Calculated properties

crystal, theory, energy of formation relative to the atom in the silicon crystal and an identically charged host [eV]
"P migration in the +1 charge state along Si⁴⁺-O-Si⁴⁺ in amorphous SiO2 (model A, across site 5, Si-O-Si angle 125°)", "r2SCAN (VASP, relaxed, arrangements: 3, mesh: 1, repeats: 2x1x1)", -0.21